Calculated properties

compound & symmetry & case & functional & remark & result \\
\hline
Zr_Ti in γ-TiAl(110) (Al termination, site depth 1.3 Å) & - & Miller indices in the 4-atom cell setting & RPBE on rescaled rev-vdW-DF2 geometries & the same calculation in rev-vdW-DF2 missed its lab check on pure metals & substitution energy of Zr for Ti relative to bulk Zr and bulk Ti -0.01 eV; energy change on moving the impurity to this site from an equivalent site 4.2 Å below the surface -0.08 eV \\
ordered Hf$_{0.5}$Zr$_{0.5}$O$_{2}$ & Pc & complex formed by N replacing O and N replacing O, polar orthorhombic phase, Hf and Zr in alternate (001) planes, charge -1, spin 1/2, on the O site with 2 Hf and 1 Zr at a mean 2.11 Å and the O site with 2 Hf and 2 Zr at a mean 2.19 Å, about C1 symmetry, nucleus: Hf with 1 N at 2.10 Å and 6 O at 2.11 to 2.25 Å, 2.1 Å from the atom with the most spin & PBEsol on HSE06 geometries & this charge is never the stable one & net spin within the atom's Voronoi cell 0.002 electrons \\
monoclinic HfO$_{2}$($\bar{1}$11) fluorinated to 18.3 F atoms/nm² & - & N atom (bonded to 2 C and Zr; one of 2 alike) of intact adsorbed Zr(NMe2)4, coverage 0.76 × 10¹⁴ cm⁻² & PBEsol ΔSCF on r2SCAN+rVV10 geometries & its lab check passed, but had no case like this; the surface is metastable, as it has a lower form; a bond of the surface opens & E$_{B}$(N 1s) (adsorbate-free surface E$_{vac}$ = 0, calibrated to one experimental line) 404.51 eV \\
β-Si$_{3}$N$_{4}$(0001) with 6.0 × 10¹⁴ F/cm² and 6.0 × 10¹⁴ NH/cm² & - & etch step (*N)2SiF2 + H2O(g) → (*N)SiF2(OH) + *NH (H2O breaking the Si-N back bond; once the site has reacted with 1 HF; the site also has a dative bond to *NH2), lateral cell size: 1.50 nm² & HSE06-D3(BJ)//r2SCAN+rVV10 & r2SCAN+rVV10 missed its lab check on barriers; a higher saddle may lie on the way; a lower path may exist; other bonds change too & back-reaction barrier 1.86 eV \\
tetragonal ordered AlSb$_{0.5}$As$_{0.5}$ & P$\bar{4}$m2 & Ba replacing Al, ordered alloy & r2SCAN+rVV10 with HSE06 band edges & unreliable, as a larger cell changes the relaxation energy greatly; this method missed its lab check on levels & d$_{FC}$ (hole capture, initial charge state -1) 0.18 eV; ⟨ħω⟩ (h⁺ capture, initial q = -1) 18 meV \\
polar orthorhombic (Pca21) HfO2 with Y on 12.5% of the cation sites and compensating vacancies on 3.12% of the O sites & - & (111) film at 0% biaxial strain, one quasi-random Hf28Y4O62 cell, lowest unconstrained path found for polarization reversal in 32 formula units & r2SCAN+rVV10 & not checked against measurements & polarization switching barrier 36.6 meV per formula unit \\
amorphous indium gallium oxide with an atomic In:Ga ratio of 1:5 & - & O atom (neighbours Ga at 1.85 Å (which has 4 O), Ga at 1.88 Å (3 O), Ga at 1.90 Å (5 O); 2.54 Å from the defect) at an O vacancy holding one H (charge 0; as H on metal; the missing O was bonded to 4 Ga; nearest metals Ga at 1.9 Å, Ga at 2.1 Å, Ga at 2.5 Å, Ga at 2.5 Å and Ga at 2.6 Å) & r²SCAN & not checked against measurements; a learned potential made the glass; it may ionize in a larger cell; this form is never the stable one in HSE06 & isotropic hyperfine interaction constant of the ¹⁷O nucleus -87.0 MHz; principal ¹⁷O hyperfine coupling constant of smallest magnitude -80.0 MHz; principal ¹⁷O hyperfine coupling constant of intermediate magnitude -80.0 MHz; largest-magnitude principal value of the ¹⁷O hyperfine tensor -102 MHz \\
Cl-decorated O vacancy near the SiO$_{2}$/Si$_{3}$N$_{4}$ interface & - & in the amorphous Si$_{3}$N$_{4}$, 0.2 Å away from interface 1 & TASK & one site in one model; a metastable level in HSE06; the defect moves or rebonds away from this site; the same calculation in HSE06 missed its lab check & trap energy E$_{T}$ − E$_{V}$ for the 0/-1 transition, with respect to the a-Si$_{3}$N$_{4}$ valence band 0.84 eV \\
alpha-Al$_{2}$O$_{3}$ & R$\bar{3}$c & Mn replacing Al, charge 0, spin 2, about C1 symmetry, nucleus: O with 3 Al at 1.83 to 1.96 Å and 1 Mn at 2.08 Å, 2.08 Å from the atom with the most spin & HSE06 & - & isotropic ¹⁷O HFCC -10.2 MHz; axial component of the ¹⁷O hyperfine tensor, (A∥ − A$_{iso}$)/2 -1.92 MHz; ¹⁷O C$_{Q}$ 2.30 MHz; quadrupole asymmetry parameter 0.48; net spin within the atom's Voronoi cell 0.051 electrons; local s-channel spin population (PAW-sphere projection) 0.005 electrons \\
an O vacancy near the interface of orthorhombic HfO2(100) on amorphous SiO2 & - & 0.3 Å into the orthorhombic HfO2 from interface 1, total charge 0, reaction: the O vacancy + H2 → 2 H on its cations & r2SCAN+rVV10 & one path at one site in one model; the bonds that change differ from those named; not checked against measurements & ΔE$_{IS}$ vs. neutral site + H$_{2}$(g) 0.01 eV; transition-state energy, E$_{TS}$, with the bare neutral site and H$_{2}$ in the gas phase as the energy zero 1.34 eV; final-state energy relative to the isolated neutral site and gas-phase H$_{2}$ -0.49 eV \\
a regular As-As bond near the interface of Al2O3 on As-terminated In0.5Ga0.5As(001) & - & 1.2 Å into the In0.5Ga0.5As from interface 1, the upper As-terminated (001) face of In0.5Ga0.5As against Al2O3, total charge 0, reaction: among the atoms of As-As + HCl, a step that breaks As-As and As-H and forms As-As and As-H & r²SCAN & one path at one site in one model; not checked against measurements & ΔE$_{IS}$ vs. neutral site + HCl(g) -0.85 eV; final-state energy relative to the isolated neutral site and gas-phase HCl -1.63 eV \\
GaN(10$\bar{1}$0):OH,H (one OH per top Ga, one H per top N) + 4.1 HCl nm⁻² & - & reaction HCl(g) → HCl(surface, split or whole), in-plane supercell area: 0.99 nm2 & rev-vdW-DF2//r2SCAN+rVV10 & not checked against measurements; a rebuilt layer, which a real surface needn't reach & avg. reaction energy, zero to current coverage -1.08 eV; average ΔE of reaction over the coverage range from 2.0 per nm² to the present coverage -1.06 eV \\
the reaction CH2CNCCH* → CHCN* + CH2C* on Co/Si-terminated CoSi2(110) & - & - & optB88-vdW//rev-vdW-DF2 & not checked against measurements & reaction energy E$_{rxn}$, non-interacting separate adsorbates 0.16 eV \\
aqueous conversion of [In(C6H5N3)2(H2O)4]³⁺ (octahedral, singlet, ligand bound by 2 ring N, protonated at ring N ×2) to [In(C6H5N3)2(H2O)5]³⁺ (pentagonal bipyramidal, singlet, ligand bound by 2 ring N, protonated at ring N ×2) & - & balanced by liquid water; ligand, in any protonation state: benzotriazole & ωB97M-V/SMD//B3LYP-D4 with 12 explicit outer waters and a learned potential's vibrations & not checked against measurements; unsure by about 10 kJ/mol & standard Gibbs energy change (ΔG°, 25 °C) 31.0 kJ/mol \\
reaction MoCp2Cl2* → MoCp2Cl* + Cl* on Mo(110) precovered with 6.8 Cl per nm² & - & periodic surface cell of 1.75 square nanometres & RPBE//rev-vdW-DF2 & an adsorbed state may be short-lived; no saddle, as the path falls straight to the products; the reactant is unbound in this method, so this means little & activation energy along the proposed path, from the adsorbed reactant 0.07 eV \\
rutile GeO2 & P42/mnm & Pd on Ge's site, charge 0, atom: Ge with 6 O at 1.86 to 1.92 Å, 2.9 Å from the defect & r²SCAN & - & ground-state q$_{Bader}$(Ge) 2.59 e; Δq$_{Bader}$(Ge) relative to the pristine bulk 0.01 e \\
orthorhombic Si$_{2}$Ti & Fddd & randomly distributed substitutional F on Si sites, concentration 9% on the silicon sublattice, 6.2 per 100 sites overall, frozen ions, orientationally averaged & PBEsol + Kubo-Greenwood & many defects may have changed form on relaxing & residual resistivity ρ$_{0}$ 140 μΩ·cm; specific residual resistivity of the defects ρ$_{0}$/c 23 μΩ cm per % of sites \\
Q³ α-cristobalite SiO$_{2}$(101) surface (4.9 SiOH nm⁻²) & - & band of the O-H stretch of weakly hydrogen-bonded OH bonded to Si (the 2nd highest in wavenumber of 3 such; one mode per cell) at the reacting site after the step Hf-O-H* + HfCl4 → Hf-O-HfCl3* + HCl (earlier: HfCl4 binds at O-H and loses Cl as HCl, then H2O replaces the grafted group's Cl with OH, releasing HCl (three times)), slab model with a cell area of 1.6 nm² & rev-vdW-DF2 & the product may have lower forms & mean length of the bonds involved in the stretch 0.979 Å \\
H-terminated Ge(111) (one H per surface Ge atom) & - & etch step (*Ge)GeF3 + F2(g) → *GeF + GeF4(g) (F2 breaking the last Ge-Ge back bond; once the site has reacted with 2 HF), lateral cell size: 1.25 nm² & r2SCAN+rVV10 & may include the relief of strain in an etched pit & zero-point vibrational energy (ZPVE) correction to the reaction energy, with reactants and products at infinite separation 0.04 eV \\
gaseous Mo(SiMe3)F5 & - & name: pentafluoro(trimethylsilyl)molybdenum & G0W0@ωB97X-D3(BJ)//ωB97X-D3(BJ) & not checked against measurements & ionization energy of occupied level 13, counted from the highest, degenerate levels grouped 17.1 eV; ionization energy of occupied level 14, counted from the highest, degenerate levels grouped 17.4 eV; ionization energy of occupied level 15, counted from the highest, degenerate levels grouped 17.5 eV; ionization energy of occupied level 16, counted from the highest, degenerate levels grouped 22.8 eV; ionization energy of occupied level 17, counted from the highest, degenerate levels grouped 23.8 eV; ionization energy of occupied level 18, counted from the highest, degenerate levels grouped 35.7 eV \\
amorphous gallium zinc oxide with an atomic Ga:Zn ratio of 1:2 & - & Zn atom (bonded to 4 O; 3.09 Å from the defect) at an O vacancy (charge 0; the missing O was bonded to 4 Zn; nearest metals Zn at 1.5 Å, Zn at 1.6 Å, Zn at 1.9 Å, Zn at 2.2 Å and Zn at 3.1 Å) & r²SCAN & not checked against measurements; a learned potential made the glass; with the core hole its sign may differ & initial-state Zn 1s core-level binding energy shift relative to the Zn average in the defect-free film 0.20 eV; Zn 1s BE shift (initial state only, same atom, defective minus pristine) 0.12 eV \\
AlN (hexagonal, P63mc) with 2.78% As occupancy on the N site (1.3×10²¹ cm⁻³) & - & periodic charge-neutral doping, pristine r2SCAN lattice constants, SOC not included & LAK on r2SCAN geometries & not checked against measurements; the valence band edge is ill-defined & calculated in-gap impurity band centroid above the valence band edge 0.81 eV; calculated energy of the in-gap impurity band bottom with respect to the valence band edge 0.49 eV; calculated upper edge of the in-gap impurity band relative to the VBM 1.09 eV; electron filling of the in-gap dopant band 100 %; projection of the in-gap impurity band onto the As atom 37 %; combined contribution of the sites adjacent to the As dopant to the in-gap defect band 15 % \\
H$_{2}$PO$_{4}$⁻-mediated Si–N bond breaking in the SiH(OH)$_{2}$-NHSiH$_{3}$ cluster model of silicon nitride in water & - & plus 3 explicit H2O, etchant conc. 1 M, proceeding associatively & ωB97M-V/SMD//B3LYP-D4 & this method missed its lab check; ωB97M-V's Si-N barriers are far below those from measured etch rates & gas-phase electronic component of the free-energy barrier at 25 °C -108.5 kJ/mol; continuum solvation term of the activation Gibbs energy ΔG‡ at 25 °C 94.1 kJ/mol; ΔZPVE term in ΔG‡ (25 °C) 15.1 kJ/mol; ΔH$_{therm}$ contribution to ΔG‡(25 °C) -3.2 kJ/mol; entropic contribution (−TΔS‡) to the Gibbs free energy of activation at 25 °C 60.6 kJ/mol \\
hexagonal MoP & P$\bar{6}$m2 & Pt replacing P, chemical potentials bounded by the elemental phases or spontaneous vacancy formation, competing compounds not considered & PBEsol on r2SCAN geometries & not checked against measurements & heat of solution of bulk platinum at the Mo-rich limit 1.68 eV; heat of solution of bulk platinum at the P-rich limit 3.20 eV \\
Si-N bond breaking by 2 HF (aqueous, Si3N4 cluster model Si(NH$_{2}$)$_{2}$(OH)-NH$_{2}$) & - & associative reaction path, 1 M etchant as a preformed complex, 3 added explicit waters & PBE0-D3(BJ)/SMD//B3LYP-D4 & this method missed its lab check; ωB97M-V's Si-N barriers are far below those from measured etch rates & maximum Gibbs energy rise from the reactants or any minimum to a later transition state at 25 °C 46.5 kJ/mol; common logarithm of the transition-state theory (TST) rate per bond per second with 1 molar pre-associated etchant at 25 °C 4.6 \\
atomic H adsorbed on Al/Sc-terminated Al$_{3}$Sc(111) precovered with 10.3 H per nm² & - & periodic surface cell of 2.03 square nanometres & RPBE//rev-vdW-DF2 & the same calculation in rev-vdW-DF2 missed its lab check on clean surfaces & ΔE$_{f}$ (vs. H$_{2}$(g)) 0.09 eV \\
WOF$_{4}$ + BCl$_{3}$ → WOClF$_{3}$ + BCl$_{2}$F (gas-phase ligand exchange) & - & - & PW6B95-D3(BJ)//ωB97X-D3(BJ) & not checked against measurements & ΔH$_{TS}$ (298 K, singlet, step 2 of 2, vs. separated reactants) 15.1 kJ/mol \\
wurtzite AlN & P63mc & Ni on Al's site, charge -1, spin 1, about Cs symmetry, nucleus: Al with 4 N at 1.86 to 1.90 Å, 3.04 Å from the atom with the most spin & HSE06 & the isotropic part lacks core polarization & aluminum-27 A-tensor principal value closest to zero 2.16 MHz; ²⁷Al principal hyperfine constant A$_{ii}$ (middle in magnitude) 2.46 MHz; largest-magnitude principal value of the ²⁷Al hyperfine tensor 4.36 MHz \\
SiGe (space group F-43m) doped with Se to 1.5×10²¹ cm⁻³ (6.25% substitution of Ge) & - & ordered-alloy model without spin-orbit coupling, periodic arrangement of neutral dopant atoms, undoped bulk r2SCAN cell dimensions & r²SCAN & not checked against measurements; its carriers are neither clearly free nor bound & calculated in-gap impurity band centroid above the valence band edge 0.86 eV; calculated energy of the in-gap impurity band bottom with respect to the valence band edge 0.34 eV; calculated upper edge of the in-gap impurity band relative to the VBM 1.08 eV; electron filling of the in-gap dopant band 97 %; projection of the in-gap impurity band onto the Se atom 14 %; combined contribution of the sites adjacent to the Se dopant to the in-gap defect band 37 % \\
reaction PCl$_{2}$(NiPr$_{2}$)(g) + e⁻ → PCl(NiPr$_{2}$)⁻(g) + Cl(g) & - & - & PBE0-D3(BJ)//ωB97X-D3(BJ) & not checked against measurements & thermodynamic threshold energy at 0 K 2.29 eV \\
4H-CSi & P6$_{3}$mc & complex formed by Cl replacing C and vanadium replacing Si, 4H polytype, charge +2, spin 1, on the quasi-cubic site of C and the quasi-cubic site of Si, about C3v symmetry, nucleus: C with 4 Si at 1.87 to 1.89 Å, 4.02 Å from the atom with the most spin, mean of 6 alike & HSE06 & - & smallest-magnitude principal value of the ¹³C hyperfine tensor 2.51 MHz; principal ¹³C hyperfine coupling constant of intermediate magnitude 2.65 MHz; largest-magnitude principal component of the carbon-13 HFC tensor 4.14 MHz; core-polarization contribution to the ¹³C isotropic hyperfine coupling constant -0.26 MHz \\
Mg_Ta in a-Ta$_{39}$Al$_{14}$N$_{47}$ & - & mean across local environments, one per site & RPBE on r2SCAN geometries & not checked against measurements; a learned potential made the glass & substitutional formation energy referenced to bulk Mg and bulk Ta 0.42 eV \\